Simulation summary

Q: What does r2SCAN+rVV10 give for the band of the bend of IrH bonded to 9 Ir and Si (the lower in wavenumber of 2 such; one mode per cell) at the reacting site after the step SiH3* → SiH2* + H* (earlier: SiH4 dissociates at its bond to H) on clean Ir(111) (1.0 nm² cell) (remark: not checked against measurements; one H had left the Si atom beforehand, which the equation doesn't show; the product may have lower forms)?
A: The out-of-plane IR intensity per cell is 0.0 km/mol.

Q: What does r2SCAN+rVV10 give for the band of the antisymmetric Si-C stretch of CH3 bonded to Si (mixed with the skeletal bend at Si bonded to two C, Cl and O; rock of CH3 bonded to Si; one mode per cell) at the reacting site after the step O-H* + SiMe3Cl → O-SiMe2Cl* + CH4 on α-cristobalite SiO2(101) with 4.9 single silanols per nm² (1.6 nm² cell) (remark: not checked against measurements; the product may have lower forms)?
A: The out-of-plane IR intensity per cell is 1.9 km/mol.

Q: What does r2SCAN+rVV10 give for the band of the Si-H stretch of SiH bonded to three Si (2 modes per cell) beside the reacting site before the step AsH3(g) → AsH2* + H* (at two bonded surface atoms (bare Ge and bare Ge)) on otherwise H-covered Si(110) (1.3 nm² cell) (remark: not checked against measurements)?
A: The out-of-plane IR intensity per cell is 26 km/mol.

Q: What does r2SCAN+rVV10 give for the band of the bend of SiH bonded to Ge and two Si (2 modes per cell) at the reacting site after the step SiH2Cl2(g) → SiHCl2* + H* (at the two atoms of one dimer (bare Si and bare Si)) on clean Si0.75Ge0.25(001) (2 × 1) (2.4 nm² cell) (remark: not checked against measurements; the product may have lower forms)?
A: The out-of-plane IR intensity per cell is 0.6 km/mol.